Simulation summary

With DFT-PBEsol, we obtain for the band of the bend of OH bonded to Si (mixed with the Si-O stretch of OH bonded to Si; bend of OH bonded to B; the highest in wavenumber of 3 such; 2 modes per cell) at the reacting site before the step B-O-H* + HfCl4 → B-O-HfCl3* + HCl (earlier: BCl3 binds at O-H and loses Cl as HCl, then H2O replaces the grafted group's Cl with OH, releasing HCl (twice)) on α-cristobalite SiO2(101) with 4.9 single silanols per nm² (1.6 nm² cell) (remark: not checked against measurements) an IR band intensity per simulation cell (electric field along the surface normal) of 67 km/mol.

Calculations on wz-BeO (stress-free, lowest unconstrained path found for polarization reversal in 48 formula units) with DFT-PBEsol (remark: not checked against measurements) yield a polarization reversal barrier of 60.2 meV per formula unit.